Simulation summary

| formula | symmetry | system | method | remark | result |
|---|---|---|---|---|---|
| tungsten carbide (WC) | P-6m2, no. 187 | self-supporting film (orientation (0001), thickness 1.28 nm), 9 atomic layers, both faces W-terminated, with 6.8 Cl atoms/nm² adsorbed in an ordered layer on the top face, 300 K, current along [11-20], by projection on atomic spheres | r²SCAN | the adsorbed atoms are so close that they probably repel and overlap | layer-resolved ballistic conductance fraction (layer 6 from the top, C plane) 0.4 %; layer-resolved ballistic conductance fraction (layer 7 from the top, W plane) 10.8 %; layer-resolved ballistic conductance fraction (layer 8 from the top, C plane) 3.2 %; layer-resolved ballistic conductance fraction (layer 9 from the top, W plane) 30.4 % |
| amorphous In-Ga-Zn-O (In:Ga:Zn = 1:4:1) | - | Ga atom (neighbours O at 1.84, 1.86 and 1.89 Å; H at 1.59 Å; nearest metal Ga at 3.06 Å; 1.59 Å from the defect) at an O vacancy holding one H (charge -1; as H on metal; the missing O was bonded to 1 In and 3 Ga; nearest metals Ga at 1.8 Å, Ga at 2.0 Å, In at 2.5 Å, Ga at 2.5 Å and Ga at 3.1 Å) | r²SCAN | not checked against measurements; a learned potential made the glass; metals trap two of the electrons, and in HSE06 such forms are almost never as stable as charge +1; without the cell's charged background, about 0.2 eV higher per unit of positive charge; with the core hole its sign may differ | ΔE_B(Ga 1s, initial state) with respect to the pristine-film Ga average 0.10 eV; Ga 1s BE shift (initial state only, same atom, defective minus pristine) -0.27 eV |
| cubic Y2O3 | - | Ca(Y)–Si(Y) pair, in its lowest form at each charge | HSE | not checked against measurements | V_rel (q = 0) -9.6 Å3; lower bound over defect orientations of the formation energy change per unit tensile biaxial strain in the (001) plane, defect charge 0 35 meV/%; biaxial strain coefficient of the defect formation energy ((001) plane, tensile positive), highest value over all orientations, charge state 0 126 meV/%; dE_f/dε for uniaxial stress ∥ [110] (ε > 0 in tension, q = 0, min. over orientations) -1 meV/%; strain derivative of the defect formation energy for uniaxial stress along [110] (tensile strain positive), charge state 0, maximum over defect orientations 54 meV/% |
| gaseous La(NH2)(OiPr)2 | - | name: amidodiisopropoxolanthanum | ωB97M-V//ωB97X-D3(BJ) | - | cation energy change on optimisation from the neutral molecule's geometry -0.93 eV; ΔE for anion relaxation from the neutral equilibrium structure -0.06 eV |
| amorphous In2O3 | - | O atom (bonded to 3 In; 3.88 Å from the defect) at an O vacancy holding two H (charge +2; as one H on metal and a hydroxyl; the missing O was bonded to 4 In; nearest metals In at 2.0 Å, In at 2.3 Å, In at 2.4 Å, In at 2.9 Å and In at 4.0 Å) | r²SCAN | not checked against measurements; a learned potential made the glass; without the cell's charged background, about 0.2 eV higher per unit of positive charge; with the core hole its sign may differ | ΔE_B(O 1s, initial state) with respect to the pristine-film O average 0.08 eV; O 1s BE shift (initial state only, same atom, defective minus pristine) 0.03 eV |
| B-doped silica glass with B/Si = 4/15 (simulated as Si30B8O72) | - | one NH3 molecule, at one cell's lowest site, centred 2.13 Å from the nearest atom of the undisturbed glass, closest contact N to B 1.66 Å | PBE0-D3(BJ) on r2SCAN+rVV10 geometries | not checked against measurements; the glass is a bond-switching model | solution energy (relative to the free gas, negative if bound) -1.06 eV |
| titanium silicide (TiSi) | Pnma, no. 62 | point defect I(i), I takes a site of Si and pushes that atom out, under 1 bar each of HI and H2, if no compound forms | r2SCAN+rVV10 on rescaled r2SCAN geometries | not checked against measurements; the lowest interstitial has a host atom off its site, which may take a high barrier to reach; in the undisturbed crystal it would dissolve less, bind to vacancies much more strongly and perhaps move faster; the small cell strains the interstitial, raising its energy | log₁₀ c_eq (dissolved I atoms per host atom, T = 100 °C) -115.9; log₁₀ c_eq (dissolved I atoms per host atom, T = 400 °C) -66.6; log₁₀ c_eq (dissolved I atoms per host atom, T = 800 °C) -43.7 |
| thermal (non-plasma) ALD of Ni onto Ni(111) with sequential Ni(iPr-dad)2 and N2H4 exposures, Ni(iPr-dad)2 first | - | doses: 10 Pa for 2 s then 100 Pa for 10 s, with 5 s purges, iPr-dad: 1,4-diisopropyl-1,4-diazabutadiene | a mean-field microkinetic model on RPBE//rev-vdW-DF2 (worse than guessing on published processes) | this model missed its lab check; the model has no sink for the precursor's carbon, so any that stays limits growth; saturation is unsure, as dense layers rebuild the surface; no growth of Ni; that may be false, as this functional puts deposition too far uphill | net growth per cycle of nickel at a deposition temperature of 100 °C 0.00 atoms/nm²; net growth per cycle of nickel at a deposition temperature of 200 °C 0.00 atoms/nm²; net growth per cycle of nickel at a deposition temperature of 300 °C 0.00 atoms/nm²; net growth per cycle of nickel at a deposition temperature of 400 °C 0.00 atoms/nm² |
| amorphous In-Ga-Zn-O (In:Ga:Zn = 5:1:3) | - | O atom (of a hydroxyl; neighbours Zn at 2.02 Å (which has 5 O), In at 2.17 Å (5 O), In at 2.54 Å (6 O); H at 1.007 Å; 1.01 Å from the defect) at interstitial H (charge -1; as a hydroxyl; nearest metals Zn at 2.3 Å, In at 2.6 Å, Ga at 2.8 Å, In at 2.9 Å and Zn at 3.0 Å) | r²SCAN | not checked against measurements; a learned potential made the glass; it may ionize in a larger cell; metals trap two of the electrons, and in HSE06 such forms are almost never as stable as charge +1; without the cell's charged background, about 0.2 eV higher per unit of positive charge; with the core hole its sign may differ | ΔE_B(O 1s, initial state) with respect to the pristine-film O average 0.46 eV; O 1s BE shift (initial state only, same atom, defective minus pristine) 0.49 eV |
| a shorted capacitor of tetragonal (P42/nmc) HfO2 (100) between Ta-ended TaN(111) electrodes | - | 8 cation planes thick, clamped to the polar phase's lattice, pseudocubic indices, fourfold axis in the plane along the polar phase's long axis, rock-salt TaN strained to fit the film, abrupt single-domain model, at the wider of its two interfaces | r2SCAN+rVV10 | not checked against measurements; an electrode reconstructed; the film reconstructed here | d_int (last cation plane of the film to first plane of the electrode) 2.67 Å; corrugation of the electrode plane nearest the film 0.21 Å; area-normalized Bader charge of the adjacent half-electrode 4.67 e/nm²; mean Bader charge q_Bader of the film's outermost O -1.34 e; maximum height of the film's O atoms above its outermost cation plane 1.47 Å |
| clean In0.5Ga0.5As(110) | - | C atom (in C2H6Ga; bonded to 3 H and Ga; one of 2 alike) of reacted GaMe3 (split into C2H6Ga (on As) and CH3 (on Ga)), coverage 0.69 per nm² | r2SCAN ΔSCF on r2SCAN+rVV10 geometries | its lab check passed, but had no case like this; the alloy is an ordered stand-in; other products may be lower | C 1s BE (vs. E_vac of the adsorbate-free surface, one-point calibration to experiment) 288.70 eV |
| Ge4SeS3 | P-1, no. 2 | point defect As(S), an ordered alloy, on the 2i site with 3 Ge neighbours at a mean 2.44 Å | DD-RSH-CAM | a further charge may be stable; this method missed its lab check | minimum stable charge q_min -1 e |